{"compound": "WTiCN", "space_group": "P3m1, trigonal", "method": "GGA-PBE", "net spin moment [Bohr magnetons per atom]": 0.21}
{"compound": "Ag", "system": "(001) film, about 10 Å thick, with Ni for the outermost Ag", "method": "LDA", "net spin moment [Bohr magnetons per atom]": 0.21}
{"compound": "cobalt metal", "space_group": "Fm-3m, cubic", "method": "r²SCAN", "net spin moment [Bohr magnetons per atom]": 1.83, "measured": "saturation moment per atom 1.753 μB (fcc, 0 K)"}
{"compound": "dicobalt boride(101) surface", "space_group": "I4/mcm, tetragonal", "system": "4.8-Å-thick slab", "method": "GGA-PBE", "net spin moment [Bohr magnetons per atom]": 0.70}
{"compound": "Ni5PdFeMn", "space_group": "P4/mmm, tetragonal", "method": "GGA-PBEsol", "net spin moment [Bohr magnetons per atom]": 1.20}
{"compound": "CoFe", "space_group": "Cmmm", "method": "GGA-PBEsol", "net spin moment [Bohr magnetons per atom]": 2.16, "measured": "CoFe (Pm-3m): saturation moment per atom 2.5 μB (0 K)"}
{"compound": "molybdenum mononitride", "system": "thin film exposing the (11-20) face, thickness of about 7 Å, with substitution of the outermost Mo by V", "method": "GGA-PBE", "net spin moment [Bohr magnetons per atom]": 0.22}
{"compound": "FeMgF4(010) surface", "space_group": "Cmmm, orthorhombic", "system": "13.7-Å-thick slab", "method": "GGA-PBEsol", "net spin moment [Bohr magnetons per atom]": 0.67}
{"compound": "iron difluoride(001) surface", "space_group": "P4_2/mnm, tetragonal", "system": "4.2-Å-thick slab", "method": "GGA-PBEsol", "remark": "not the ground state", "net spin moment [Bohr magnetons per atom]": 1.33}
{"compound": "ZnCo(10-10) surface", "space_group": "P6_3/mmc, hexagonal", "system": "9.0-Å-thick slab", "method": "GGA-PBE", "net spin moment [Bohr magnetons per atom]": 0.68}
{"compound": "Gd2O3", "system": "(0001) film, about 12 Å thick", "method": "GGA-PBEsol", "net spin moment [Bohr magnetons per atom]": 2.80}
{"compound": "CuNi2Co(110) surface", "space_group": "P4mm, tetragonal", "system": "7.1-Å-thick slab", "method": "LDA", "net spin moment [Bohr magnetons per atom]": 0.73}
{"compound": "NbTiO4(100) surface", "space_group": "I-4m2, tetragonal", "system": "5.9-Å-thick slab", "method": "BLYP", "net spin moment [Bohr magnetons per atom]": 0.06}
{"compound": "VSc2(11-20) surface", "space_group": "P-6m2, hexagonal", "system": "9.4-Å-thick slab", "method": "GGA-PBEsol", "net spin moment [Bohr magnetons per atom]": 0.56}
{"compound": "VHfO4(001) surface", "space_group": "P2_1, monoclinic", "system": "14.9-Å-thick slab", "method": "vdW-DF-cx", "net spin moment [Bohr magnetons per atom]": 0.17}
{"compound": "Ir2CaSrO6", "space_group": "Amm2, orthorhombic", "method": "GGA-PBEsol", "net spin moment [Bohr magnetons per atom]": 0.03}
{"compound": "L12 FeNi3(111) surface", "system": "4.0-Å-thick slab", "method": "GGA-PBEsol", "net spin moment [Bohr magnetons per atom]": 1.17}
{"compound": "CrAgSTe", "space_group": "Cm, monoclinic", "method": "LDA", "net spin moment [Bohr magnetons per atom]": 0.75}
{"compound": "ScFeCl6", "system": "sheet", "method": "GGA-PBEsol", "net spin moment [Bohr magnetons per atom]": 0.62}
{"compound": "NiPt2Co4", "space_group": "C2/m, monoclinic", "method": "optB88-vdW", "net spin moment [Bohr magnetons per atom]": 1.15}
{"compound": "L11 NiCu", "space_group": "R-3m", "system": "(11-20) surface, 6.3 Å film", "method": "GGA-PBEsol", "net spin moment [Bohr magnetons per atom]": 0.21}
{"compound": "PtMoS3Se", "space_group": "Pm, monoclinic", "system": "freestanding sheet, 1-layer", "method": "optB88-vdW", "net spin moment [Bohr magnetons per atom]": 0.00}
{"compound": "V2TiHfO8", "space_group": "Immm, orthorhombic", "method": "GGA-PBEsol", "net spin moment [Bohr magnetons per atom]": 0.17}
{"compound": "VScTe10", "space_group": "Amm2, orthorhombic", "system": "freestanding sheet, 1-layer", "method": "PBE+D3(BJ)", "net spin moment [Bohr magnetons per atom]": 0.06}
{"compound": "PdNi", "space_group": "P-3m1, trigonal", "method": "GGA-PBE", "net spin moment [Bohr magnetons per atom]": 0.51}
{"compound": "Ni2Fe3(001) surface", "space_group": "Immm, orthorhombic", "system": "13.3-Å-thick slab", "method": "GGA-PBE", "net spin moment [Bohr magnetons per atom]": 1.88}
{"compound": "Ni5Pd(001) surface", "space_group": "P2/m, monoclinic", "system": "12.2-Å-thick slab", "method": "vdW-DF-cx", "net spin moment [Bohr magnetons per atom]": 0.63}
{"compound": "NiCo2Ir", "system": "thin film exposing the (100) face, ~10 Å thick ({100} of the parent tetragonal lattice)", "method": "GGA-PBE", "net spin moment [Bohr magnetons per atom]": 1.13}
{"compound": "PtMnS4", "space_group": "P2/m, monoclinic", "system": "freestanding sheet, 1-layer", "method": "LDA (VWN)+U", "net spin moment [Bohr magnetons per atom]": 0.50}
{"compound": "MnNa2Cl4(010) surface", "space_group": "Pbam, orthorhombic", "system": "18.1-Å-thick slab", "method": "revPBE", "net spin moment [Bohr magnetons per atom]": 0.71}
{"compound": "monoclinic Cr3Se4", "space_group": "C2/m", "method": "GGA-PBEsol", "net spin moment [Bohr magnetons per atom]": 1.43}
{"compound": "Mo2Fe(11-20) surface", "space_group": "P-3m1, trigonal", "system": "6.5-Å-thick slab", "method": "PW91", "net spin moment [Bohr magnetons per atom]": 0.83}